Computed values

BaSrHfTiO$_6$ in F$\bar{4}$3m, no. 216 | TPSS (remark: doubtful) | harmonic mean of the directional hole effective masses: 1.192 mₑ
WMoSe$_2$Te$_2$ in P3m1, no. 156, [11$\bar{2}$0], [0001] shear strain component = +4.5% | GLLB-SC | harmonic mean of the directional hole effective masses: 1.059 mₑ
MgCdS$_2$ in R3m, no. 160, under biaxial strain of -1% in the (0001) plane | RPBE | harmonic mean of the directional hole effective masses: 0.503 mₑ | ΔE vs. the undeformed cell: 1.541 meV atom⁻¹ | mean in-plane stress σ$_∥$ (positive = tensile): -0.936 GPa
InGaAlN3 in P3m1 | DFT (LDA) (remark: doubtful) | harmonic mean of the directional hole effective masses: 0.417 mₑ
sodium bismuth disulfide in I4$_1$/amd, no. 141 | rVV10 | harmonic mean of the directional hole effective masses: 0.136 mₑ
KBiHf2O6 in Pmm2, +1.5% uniaxial strain along [010] | DFT-r2SCAN (remark: doubtful) | harmonic mean of the directional hole effective masses: 1.734 mₑ
As$_4$S$_3$Te$_3$ in R3m, no. 160 | r2SCAN+rVV10 | harmonic mean of the directional hole effective masses: 0.185 mₑ
In$_2$GaAlO$_6$ in R3, no. 146 | DFT-PBEsol | harmonic mean of the directional hole effective masses: 1.674 mₑ | Hill shear modulus: 86.70 GPa | Young's modulus E in the Hill approximation: 223.9 GPa | c$_{11}$: 348.1 GPa | c$_{12}$: 157.2 GPa
Sc$_2$InGaO$_6$ in P$\bar{3}$m1, no. 164 | DFT-PBE | harmonic mean of the directional hole effective masses: 0.665 mₑ
GaAlAs2 in Cm, -1% biaxial strain in the (001) plane | DFT-r2SCAN | harmonic mean of the directional hole effective masses: 0.254 mₑ | ΔE vs. the undeformed cell: 2.154 meV atom⁻¹ | mean in-plane stress σ$_∥$ (positive = tensile): -1.480 GPa
PbZrS$_3$ in P4mm, no. 99 | DFT-PBE (remark: doubtful) | harmonic mean of the directional hole effective masses: 0.627 mₑ
SnZrSe$_4$ in I$\bar{4}$, no. 82, +3% biaxial strain parallel to (001), zero out-of-plane strain | DFT-PBE | harmonic mean of the directional hole effective masses: 1.147 mₑ | ΔE vs. the undeformed cell: 1.872 meV atom⁻¹ | mean in-plane stress σ$_∥$ (positive = tensile): 0.396 GPa
Cu$_2$AlGaO$_4$ in Imm2, no. 44, under biaxial strain of -1% in the (001) plane | DFT-PBEsol (remark: doubtful) | harmonic mean of the directional hole effective masses: 3.563 mₑ
Ba$_2$Hf$_2$N$_3$Cl$_3$ in P$\bar{4}$m2, no. 115 | DFT (LDA) (remark: doubtful: the gap is so narrow that the bands may be inverted) | harmonic mean of the directional hole effective masses: 0.590 mₑ
MgCdZn4O6 in P2/m, -1.6% biaxial strain in the (001) plane | DFT-PBE (remark: doubtful) | harmonic mean of the directional hole effective masses: 0.729 mₑ
In$_2$GaAl$_3$N$_6$ in Cm, no. 8, under biaxial strain of +0.75% in the (001) plane | DFT-PBEsol | harmonic mean of the directional hole effective masses: 1.400 mₑ | ΔE vs. the undeformed cell: 1.229 meV atom⁻¹ | mean in-plane stress σ$_∥$ (positive = tensile): 2.269 GPa